Calculated properties

r2SCAN gives ordered InSb0.5As0.5 in I-42m, no. 121 an energy relative to the P-4m2 ordering with 33% unlike pairs of -2.780 meV/atom.

WC gives ordered GaP0.5Sb0.5 in P-4m2, no. 115 (P-4m2 order with 50% unlike pairs) (remark: doubtful: it includes the strain energy of another functional's geometry) an energy relative to the P-4m2 ordering with 33% unlike pairs of 3.678 meV/atom.